Simulation summary

According to rev-vdW-DF2 on r²SCAN+rVV10 geometries, one HCl molecule in GeS₂ glass (at the bottleneck in one periodic cell, closest contact 2.01 Å between H of the gas and S of the glass, opening centred 2.37 Å from the nearest atom of the undisturbed structure) (remark: not checked against measurements; a learned potential made the glass; for the intact gas, which may also react with the glass) has an E_TS − E_gas for permeation (TS: highest point of the easiest path through the glass, gas: free-gas reference state) of 0.36 eV and an activation energy for diffusion, from the most stable site to the top of the easiest path through the glass of 0.69 eV.